First-principles data

## In2MgN22P12 (Pm), temperature: 300
DFT (r2SCAN) results
r2SCAN-BTE phonon thermal conductivity at room temperature, maximised over all directions: 31.02 W/(m K)
isotopically pure average lattice thermal conductivity at room temperature (r2SCAN, BTE): 19.45 W/(m K)
relative weight of four-phonon processes in the scattering of heat-conducting phonons at room temperature (r2SCAN Boltzmann transport): 3.9 %
phonon MFP at 50% of cumulative κL at room temperature from the Boltzmann transport equation with r2SCAN: 261.3 nm
lattice thermal conductivity κa at room temperature from r2SCAN BTE calculations: 31.01 W/(m K)
κph(300 K) parallel to b from the Peierls–Boltzmann equation at the r²SCAN level: 23.44 W/(m K)

## CdV2O6 (cadmium metavanadate) (C2/m), temperature: 300
DFT (r2SCAN) results
r2SCAN-BTE phonon thermal conductivity at room temperature, maximised over all directions: 6.22 W/(m K)
isotopically pure average lattice thermal conductivity at room temperature (r2SCAN, BTE): 3.75 W/(m K)
relative weight of four-phonon processes in the scattering of heat-conducting phonons at room temperature (r2SCAN Boltzmann transport): 18.9 %
phonon MFP at 50% of cumulative κL at room temperature from the Boltzmann transport equation with r2SCAN: 7.5 nm
lattice thermal conductivity κa at room temperature from r2SCAN BTE calculations: 2.10 W/(m K)
κph(300 K) parallel to b from the Peierls–Boltzmann equation at the r²SCAN level: 6.22 W/(m K)

## Ba4Ge15In8 (R3), temperature: 300
r2SCAN+rVV10 results
r2SCAN-BTE phonon thermal conductivity at room temperature, maximised over all directions: 0.38 W/(m K)
isotopically pure average lattice thermal conductivity at room temperature (r2SCAN, BTE): 0.36 W/(m K)
relative weight of four-phonon processes in the scattering of heat-conducting phonons at room temperature (r2SCAN Boltzmann transport): 13.0 %
phonon MFP at 50% of cumulative κL at room temperature from the Boltzmann transport equation with r2SCAN: 4.1 nm
lattice thermal conductivity κa at room temperature from r2SCAN BTE calculations: 0.34 W/(m K)
κph(300 K) parallel to b from the Peierls–Boltzmann equation at the r²SCAN level: 0.34 W/(m K)

## PtRb2Se2 (Immm), temperature: 300
r2SCAN+rVV10 results
r2SCAN-BTE phonon thermal conductivity at room temperature, maximised over all directions: 5.06 W/(m K)
isotopically pure average lattice thermal conductivity at room temperature (r2SCAN, BTE): 2.76 W/(m K)
relative weight of four-phonon processes in the scattering of heat-conducting phonons at room temperature (r2SCAN Boltzmann transport): 12.3 %
phonon MFP at 50% of cumulative κL at room temperature from the Boltzmann transport equation with r2SCAN: 18.6 nm
lattice thermal conductivity κa at room temperature from r2SCAN BTE calculations: 1.63 W/(m K)
κph(300 K) parallel to b from the Peierls–Boltzmann equation at the r²SCAN level: 1.47 W/(m K)